Calculated properties

compound, system, theory, remark, calculated bandgap (counting any defect levels) [eV]
rock-salt GaN co-doped with 25 at.% Zn and 8.33 at.% Mo (cation basis), "zero external stress, random alloy modelled by one Ga32Zn12Mo4N48 SQS", HSE06 on r²SCAN+rVV10 geometries, this method missed its lab check, 1.69